Simulation summary

[PBEsol on r²SCAN+rVV10 geometries] (Ga + Ta)-doped rutile TiO2 (8-f.u. cell, Ti sites substituted with 3 Ga and 3 Ta), single SQS, zero stress, space group Imm2, ideal rutile axes with a ≤ b (remark: this method missed its lab check): optical permittivity along a = 5.48, optical permittivity along b = 5.48, optical permittivity along c = 5.93
[PBEsol on r²SCAN+rVV10 geometries] 8-formula-unit SrHfO3 perovskite supercell with 1 Mg substituted for Sr, stress-free, space group Pm, pseudocubic axes a ≤ b ≤ c (remark: this method missed its lab check): optical permittivity along a = 4.42, optical permittivity along b = 4.37, optical permittivity along c = 4.38